DFT results

## Al5 Mo1 (space group No. 167)
DFT-PBE results
density: 4.12 g/cm³
energy above competing phases: 7 meV/atom
cohesive energy: 4.14 eV/atom
states at Fermi level: 0.24 per eV per atom
experiment: Al5 Mo1 (phase not stated): density 3.981 g/cm³ (X-ray)

## WOF2 (space group Ima2)
r2SCAN+rVV10 results
density: 7.05 g/cm³
energy above competing phases: 186 meV/atom
cohesive energy: 5.58 eV/atom

## LiSrVO4 (space group Fdd2)
DFT-r2SCAN results
density: 3.85 g/cm³
energy above competing phases: 92 meV/atom
cohesive energy: 5.59 eV/atom

## Lu1 Na1 Te2 (space group No. 194)
DFT-r2SCAN results
density: 5.99 g/cm³
cohesive energy: 3.95 eV/atom

## NaCl-type CsF
r2SCAN+rVV10 results
density: 4.78 g/cm³
energy above competing phases: -358 meV/atom
cohesive energy: 3.74 eV/atom
experiment: density 4.5 g/cm³ (B1), cohesive energy 711 kJ/mol, or 3.68 eV per atom (heats of formation)

## S1 Se1 W1 (space group No. 164)
r2SCAN+rVV10 results
density: 8.42 g/cm³
energy above competing phases: 11 meV/atom

## Ag3 F14 Ti2 (space group No. 1)
r2SCAN+U results
density: 3.12 g/cm³
energy above competing phases: 44 meV/atom

## Al1 Mo1 O4 (space group No. 2)
DFT-r2SCAN results
density: 5.29 g/cm³
energy above competing phases: 42 meV/atom
cohesive energy: 6.00 eV/atom

## Si3H8O(OH)2 (space group P1)
r2SCAN+D4 results
density: 1.25 g/cm³
energy above competing phases: 152 meV/atom

## rock-salt CaS (space group Fm-3m)
DFT-PBE results
density: 2.57 g/cm³
energy above competing phases: -1149 meV/atom
cohesive energy: 4.65 eV/atom
experiment: density 2.59 g/cm³ (oldhamite, calculated from X-ray cell), cohesive energy 4.85 eV per atom (rock-salt)

## Br3 Ga1 Gd3 (space group No. 221)
DFT-r2SCAN results
density: 6.46 g/cm³
energy above competing phases: 23 meV/atom
cohesive energy: 4.15 eV/atom
states at Fermi level: 0.29 per eV per atom

## In1 Mn1 Y1 (space group No. 63)
DFT-r2SCAN results
density: 6.33 g/cm³
energy above competing phases: 37 meV/atom
cohesive energy: 3.63 eV/atom
states at Fermi level: 0.69 per eV per atom